DFT results

compound & case & method & remark & core-level N 1s binding-energy shift (relative to N bonded to 2 C and Si in gaseous SiH2(NEt2)2) [eV] \\
\hline
SiO2 (amorphous, 4.1 surface OH per nm²) & N atom (in a molecule with no bond to the surface; bonded to 2 C and Si; accepting an H bond from O) of intact adsorbed SiH2(NEt2)2, adsorption density 0.69 nm⁻² & PBEsol ΔSCF on r²SCAN+rVV10 geometries & not checked against measurements; one small patch, and a learned potential made the glass; the surface is metastable, as it has a lower form & 0.31 \\